reaction Ru(dmpd)2* + O* → Ru(dmpd)* + CH3C(CH2)CHC(CH3)CH2O* on Ru(10-11), dmpd: 2,4-dimethylpentadienyl | harmonic transition-state theory on r²SCAN+rVV10//rev-vdW-DF2 (remark: the same calculation in rev-vdW-DF2 missed its lab check on barriers; the path may rise further; a lower path, on which other bonds change too, may exist; only an estimate, as no saddle converged) | log10 of the forward rate constant in s⁻¹ at 200 °C, per site at unit coverages 6.8 | log10 of the forward rate constant in s⁻¹ at 300 °C, per site at unit coverages 7.8 | log10 of the forward rate constant in s⁻¹ at 400 °C, per site at unit coverages 8.5 | common logarithm of the rate constant of the back reaction in s⁻¹ per site, at 300 °C and unit coverages -18.0
CCHCHCHCO* → CHCHCHC* + CO* on Ir(100) | harmonic transition-state theory on r²SCAN+rVV10//rev-vdW-DF2 (remark: the same calculation in rev-vdW-DF2 missed its lab check on barriers) | log10 of the rate constant of the forward reaction in s⁻¹ at 200 °C 11.4 | log10 of the rate constant of the forward reaction in s⁻¹ at 300 °C 11.7 | log10 of the rate constant of the forward reaction in s⁻¹ at 400 °C 11.9 | common logarithm of the rate constant of the back reaction in s⁻¹ per site, at 300 °C and unit coverages 0.3